Computed values

r2SCAN+SOC predicts that Ni2Pt9Au (P4/mmm) has an orbital moments (spins along c, Ni) of 0.026 μB.
r2SCAN+SOC predicts that hexagonal Y2MnAl3 (P6_3/mmc) has an orbital moments (spins along c, Mn) of 0.006 μB and an orbital moments (spins along a, Mn) of 0.009 μB.
r2SCAN+SOC gives Co4Ni4Ir (I4/mmm) an orbital moments (spins along c, Ni) of 0.050 μB, an orbital moments (spins along c, Ir) of 0.120 μB, an orbital moments (spins along a, Ni) of 0.038 μB and an orbital moments (spins along a, Ir) of 0.129 μB.
r2SCAN+SOC predicts that MnAu6Al (I4/mmm) has an orbital moments (spins along c, Mn) of 0.016 μB, an orbital moments (spins along c, Al) of -0.005 μB and an orbital moments (spins along a, Mn) of -0.010 μB.
r2SCAN+SOC predicts that orthorhombic ZrMnNi (Imma) has an orbital moments (spins along b, Zr) of -0.025 μB, an orbital moments (spins along b, Mn) of 0.012 μB, an orbital moments (spins along a, Zr) of -0.021 μB, an orbital moments (spins along a, Mn) of 0.009 μB and an orbital moments (spins along a, Ni) of 0.033 μB.
r2SCAN+SOC gives orthorhombic LaFe2AsN (Cmcm) an orbital moments (spins along b, Fe) of 0.066 μB and an orbital moments (spins along c, Fe) of 0.067 μB.
r2SCAN+SOC predicts that rhombohedral Sc3Mn2Co7 (R-3m) has an orbital moments (spins along c, Mn) of 0.005 μB and an orbital moments (spins along a, Mn) of 0.017 μB.
r2SCAN+SOC predicts that hexagonal HfMn6Si6 (P6/mmm) has an orbital moments (spins along c, Mn) of 0.025 μB and an orbital moments (spins along a, Mn) of 0.019 μB.
r2SCAN+SOC predicts that tetragonal Ti2RhPd9 (P4/mmm) has an orbital moments (spins along b, Rh) of 0.194 μB.
r2SCAN+SOC predicts that Fe4Pd5Pt4 (I4/m) has an orbital moments (spins along c, Fe) of 0.067 μB, an orbital moments (spins along c, Pt) of 0.103 μB, an orbital moments (spins along a, Fe) of 0.072 μB and an orbital moments (spins along a, Pt) of 0.107 μB.
r2SCAN+SOC gives Ru2CrSi (Fm-3m) an orbital moments (spins along c, Cr) of -0.006 μB and an orbital moments (spins along a, Cr) of -0.006 μB.
r2SCAN+SOC predicts that trigonal HfFe2P2 (P-3m1) has an orbital moments (spins along [0.50 1 −0.16], Fe) of 0.068 μB and an orbital moments (spins along a, Fe) of 0.064 μB.
r2SCAN+SOC gives orthorhombic CaMnN3 (Cmcm) an orbital moments (spins along b, Mn) of -0.004 μB.
r2SCAN+SOC predicts that orthorhombic MgGaCrS4 (Imma) has an orbital moments (spins along b, Cr) of -0.017 μB and an orbital moments (spins along c, Cr) of -0.017 μB.
r2SCAN+SOC gives tetragonal Zr2FeGe2 (P4/mbm) an orbital moments (spins along a, Fe) of 0.075 μB.
r2SCAN+SOC gives orthorhombic NiPd4Pt2 (Cmmm) an orbital moments (spins along a, Pt) of 0.028 μB and an orbital moments (spins along c, Pt) of 0.021 μB.
r2SCAN+SOC predicts that CaMnGe3 (P63/mmc) has an orbital moments (spins along c, Mn) of 0.016 μB and an orbital moments (spins along a, Mn) of 0.021 μB.
r2SCAN+SOC gives tetragonal MnPt6Al (P4/mmm) an orbital moments (spins along c, Mn) of 0.024 μB and an orbital moments (spins along [110], Mn) of 0.028 μB.
r2SCAN+SOC gives tetragonal Ba3Fe2O5Te (P4/mmm) an orbital moments (spins along c, Fe) of 0.020 μB and an orbital moments (spins along a, Fe) of 0.022 μB.
r2SCAN+SOC gives tetragonal MnCrAsO6 (P4_2nm) an orbital moments (spins along c, Mn) of -0.013 μB and an orbital moments (spins along a, Mn) of -0.014 μB.
r2SCAN+SOC gives monoclinic Mn2RuSe4 (C2/m) an orbital moments (spins along b, Mn) of 0.023 μB, an orbital moments (spins along b, Ru) of 0.035 μB, an orbital moments (spins along [1 0 −0.29], Mn) of 0.017 μB and an orbital moments (spins along [1 0 −0.29], Ru) of 0.023 μB.
r2SCAN+SOC predicts that TiV2Te6 (C2/m) has an orbital moments (spins along b, Ti) of 0.011 μB, an orbital moments (spins along [1 0 0.07], Ti) of 0.012 μB and an orbital moments (spins along [1 0 0.07], V) of -0.017 μB.
r2SCAN+SOC gives tetragonal Ni4FeS4 (I-42m) an orbital moments (spins along c, Fe) of 0.017 μB and an orbital moments (spins along a, Fe) of 0.019 μB.
r2SCAN+SOC gives monoclinic Fe4Rh3Pd2 (C2/m) an orbital moments (spins along [−0.86 0 1], Pd) of 0.040 μB and an orbital moments (spins along [1 0 0.91], Pd) of 0.035 μB.
r2SCAN+SOC predicts that tetragonal YTaFe (P4/nmm) has an orbital moments (spins along a, Y) of -0.017 μB.
r2SCAN+SOC predicts that monoclinic Sr2Ag3RuO6 (C2/m) has an orbital moments (spins along [1 0 0.04], Ru) of -0.014 μB and an orbital moments (spins along b, Ru) of -0.014 μB.
r2SCAN+SOC gives monoclinic CoPd2Pt8 (C2/m) an orbital moments (spins along [0.18 0 1], Co) of 0.036 μB, an orbital moments (spins along [0.18 0 1], Pd) of -0.001 μB, an orbital moments (spins along b, Co) of 0.032 μB and an orbital moments (spins along b, Pd) of -0.008 μB.
r2SCAN+SOC gives Co2RuInC (P4/mmm) an orbital moments (spins along c, Co) of 0.020 μB.
r2SCAN+SOC predicts that rhombohedral Hf3TaFe8 (R3m) has an orbital moments (spins along c, Ta) of -0.024 μB and an orbital moments (spins along a, Ta) of -0.023 μB.
r2SCAN+SOC gives rhombohedral AgMnTe3 (R-3) an orbital moments (spins along c, Ag) of 0.005 μB, an orbital moments (spins along c, Te) of 0.032 μB and an orbital moments (spins along a, Te) of 0.028 μB.
r2SCAN+SOC gives monoclinic FeCr2Te4 (C2/m) an orbital moments (spins along b, Fe) of 0.111 μB, an orbital moments (spins along b, Cr) of 0.025 μB, an orbital moments (spins along [1 0 0.59], Fe) of 0.103 μB and an orbital moments (spins along [1 0 0.59], Cr) of 0.024 μB.
r2SCAN+SOC gives tetragonal Sc2FeGeC (P4/mmm) an orbital moments (spins along b, Fe) of 0.033 μB.